Crystal, Space group, System, Functional, Remark, Result
TaVS5, Pm, at 6 GPa, DFT-PBEsol, -, volume 17.5 Å³ per atom
In2Ga4ScAlS12, P1, -, DFT (r2SCAN), -, volume 20.8 Å³ per atom
rock-salt PbTe, Fm-3m, -2% biaxial strain in the (001) plane, WC, -, "energy relative to the unstrained cell 11.93 meV/atom; mean in-plane stress, positive in tension -3.038 GPa"
RuCo7, P4/mmm, -, DFT (LDA), -, net magnetic moment 1.03 μB per atom
AuSbS2, P3m1, at 2 GPa, DFT-PBEsol, -, change in volume -3.634 %
HfSn3Se8, P1, -, DFT-PBE, -, volume 26.7 Å³ per atom
ZrTiO4, Pc, -2.4% biaxial strain in the (010) plane, DFT-PBEsol, -, mean electron effective mass 1.97 electron masses
Pb2ZnSe3, P3m1, -, WC, doubtful: it includes the strain energy of another functional's geometry, formation energy -0.39 eV per atom